Simulation summary

formula	symmetry	system	method	remark	result
FePd$_{3}$(101) surface	I4/mmm, No. 139	top layer a half-occupied layer of Fe, then Pd	r²SCAN	-	moment within spheres of topmost atoms (Fe) 3.49 μB; moment within spheres of topmost atoms (Pd) 0.33 μB
AlB2-type YbB$_{2}$(0001) surface	-	top layer a half-occupied layer of Yb, then 2 B	r²SCAN	-	moment within spheres of topmost atoms (Yb) 0.13 μB
Th2Zn17-type Y$_{2}$Co$_{17}$(01$\bar{1}$2) surface	-	top layer a half-occupied layer of Co, then YCo	r²SCAN	-	moment within spheres of topmost atoms (Co) 2.06 μB
EuAuAs(10$\bar{1}$0) surface	P6$_{3}$/mmc, No. 194	top layer a half-occupied layer of Eu, then AuAs	r²SCAN	-	moment within spheres of topmost atoms (Eu) 6.86 μB
CuNbO$_{3}$F(010) surface	P$\bar{1}$, No. 2	top layer O, then Cu	r²SCAN	-	moment within spheres of topmost atoms (Cu) 0.67 μB
BaFe$_{2}$IrO$_{6}$(O$_{2}$)	P$\bar{1}$, No. 2	(1$\bar{1}$0) facet, top layer O, then O	r²SCAN	-	moment within spheres of topmost atoms (Fe) 3.43 μB; moment within spheres of topmost atoms (Ir) 0.60 μB
(110)-oriented MgFeSi2O6 surface	C2/c	outermost layer O, subsurface Fe	r²SCAN+U	-	moment within spheres of topmost atoms (Fe) 3.31 μB
perovskite SmNiO$_{3}$(100) surface	Pnma, No. 62	top layer 2 O, then Sm	r²SCAN	4f moments left out	moment within spheres of topmost atoms (Ni) 0.83 μB